Simulation summary

* CH3CHOH adsorbed on the (0001) face of ruthenium after preadsorption of 1.9 C5H4CH3 groups per nm², 1.59 nm² cell: RPBE//rev-vdW-DF2 (remark: the same calculation in rev-vdW-DF2 missed its lab check on clean surfaces; the clean surface's cell may differ in width) change in adsorption energy from the clean surface (positive if weaker) 0.26 eV